Computed values

Cd4SSe3 (I-42m, No. 121) | PBEsol (remark: doubtful) | εs 11.2
CsKAg2O4 (C2) | PBEsol (remark: doubtful) | hole eff. mass (directional harmonic avg.) 3.128 mₑ
Hf2SiO (P63/mmc, No. 194) | SG4 | D(E) averaged from about 0.2 eV below to about 0.2 eV above EF 0.272 states/eV per atom
CaHfPt2Sn (I-4m2, No. 119), keeping the CaTiPt2Sn lattice | PET-OMat-S (machine-learned potential) | lowest zone-center optical phonon frequency (negative if imaginary) 83.93 1/cm
Na2HfBr2I4 (C2/m) | r2SCAN | calculated minimum direct band gap 2.612 eV
In4AlAs3Sb2 (R3m, No. 160), under biaxial strain of -0.75% in the (0001) plane | AM05 | calculated electronic band gap 0.00 eV
MgZr3N (Pmmm, No. 47), -1.2% [100] uniaxial strain | r2SCAN | D(E) averaged from about 0.2 eV below to about 0.2 eV above EF 0.531 states/eV per atom | strain energy 1.822 meV atom⁻¹ | uniaxial stress (+ tensile, − compressive) -2.411 GPa
RbCsPtC2 (P3m1, No. 156) | PET-MAD-S 1.6 (machine-learned potential) (remark: without LO-TO splitting) | top zone-centre optical mode 1794 1/cm
TaNbO2I4 (Cm) | r2SCAN+D3(BJ) | Γ-point frequency of the computational cell's topmost phonon branch 390.4 1/cm
A15 iron, under biaxial strain of +1.2% in the (001) plane | MACE-MPA-0 (machine-learned potential) | lowest zone-center optical phonon frequency (negative if imaginary) 125.2 1/cm
Al2S2Se (Immm, No. 71) | r2SCAN | hole eff. mass (directional harmonic avg.) 0.495 mₑ
CuGa3Sb2Te2 (P-4m2, No. 115), keeping the CuGa3As2Te2 lattice | r2SCAN+rVV10 | calculated electronic band gap 0.53 eV